DFT results

Task: estimate the r2SCAN, Reuss's bound at 300 K result for CaNiO3 in Cmcm.
Answer: r2SCAN Reuss-averaged bulk modulus at 300 K 166.0 GPa

Measurements on NiS2 (vaesite, Pa-3) find a bulk modulus of 109 GPa (isothermal, linear P-V fit to 4 GPa, static compression).
Task: estimate the r2SCAN+rVV10, Reuss's bound at 300 K result for NiS₂ in Fd3̄m.
Answer: r2SCAN Reuss-averaged bulk modulus at 300 K 63.8 GPa

Q: What does r2SCAN, Reuss's bound at 300 K give for AlY₃O₆ in Cmc2₁?
A: The r2SCAN Reuss-averaged bulk modulus at 300 K is 144.3 GPa.

Q: What does r2SCAN, Reuss's bound at 300 K give for ThYB₅ in P2₁/c?
A: The r2SCAN Reuss-averaged bulk modulus at 300 K is 135.7 GPa.

Task: estimate the r2SCAN+rVV10, Reuss's bound at 300 K result for Ni₂Ba in P2₁/m.
Answer: r2SCAN Reuss-averaged bulk modulus at 300 K 18.7 GPa

In the lab, VYO4 (I41/amd) shows a bulk modulus of 138 GPa.
Task: estimate the r2SCAN, Reuss's bound at 300 K result for zircon-type VYO₄.
Answer: r2SCAN Reuss-averaged bulk modulus at 300 K 133.1 GPa

Task: estimate the r2SCAN, Reuss's bound at 300 K result for Sn₂Cu₃Pd₃ in P6̄m2.
Answer: r2SCAN Reuss-averaged bulk modulus at 300 K 129.4 GPa

Q: What does r2SCAN, Reuss's bound at 300 K give for CoFeB₂ in Pmc2₁?
A: The r2SCAN Reuss-averaged bulk modulus at 300 K is 253.2 GPa.

Task: estimate the r2SCAN, Reuss's bound at 300 K result for BeZn₃Si₂O₈ in R3.
Answer: r2SCAN Reuss-averaged bulk modulus at 300 K 142.0 GPa

Q: What does r2SCAN, Reuss's bound at 300 K give for SnPbZn₁₂Nd₄Ge₄ in Pm?
A: The r2SCAN Reuss-averaged bulk modulus at 300 K is 72.6 GPa.

Experiment gives PON (cristobalite-type, I-42d) a bulk modulus of 59.8 GPa (single crystal, 298 K, fourth-order Birch-Murnaghan fit to 55 GPa, single-crystal X-ray diffraction).
Task: estimate the r2SCAN, Reuss's bound at 300 K result for PON in P4₁.
Answer: r2SCAN Reuss-averaged bulk modulus at 300 K 42.2 GPa

Q: What does r2SCAN, Reuss's bound at 300 K give for Sn₂ZrO₆ in Cmmm?
A: The r2SCAN Reuss-averaged bulk modulus at 300 K is 198.7 GPa.

Task: estimate the r2SCAN, Reuss's bound at 300 K result for Cd₂Mg₄YbDy in P4̄m2.
Answer: r2SCAN Reuss-averaged bulk modulus at 300 K 43.4 GPa

Q: What does r2SCAN+rVV10, Reuss's bound at 300 K give for BiLiSe₂ in P3̄m1?
A: The r2SCAN Reuss-averaged bulk modulus at 300 K is 36.2 GPa.

Task: estimate the r2SCAN, Reuss's bound at 300 K result for MgNaRbCl₄ in Pnma.
Answer: r2SCAN Reuss-averaged bulk modulus at 300 K 12.1 GPa

Task: estimate the r2SCAN, Reuss's bound at 300 K result for CdNi in Fd3̄m.
Answer: r2SCAN Reuss-averaged bulk modulus at 300 K 98.1 GPa